First-principles data

Calculations on AbA AbA-stacked WSSe bilayer with the lower layer ordered Se-W-S and the upper layer S-W-Se, from the bottom (ε_biaxial = +2%, registry given bottom first, anions in caps) with r2SCAN+rVV10 (remark: not checked against measurements) yield an energy relative to AbA BcB stacking of 76.48 meV per unit cell and an interlayer spacing between the facing atomic planes of 3.713 Å.